PBEsol run on NiAl (nickel monoaluminide) (Pm-3m), random substitution of aluminum by antimony, Al-site fraction 6%, overall site fraction 2.8/100 finished: root-mean-square displacement of the atoms from their lattice sites = 0.05 Å, largest principal strain against the perfect crystal at equal volume (in any cell, uncertain by up to 2 points) = 0.2 %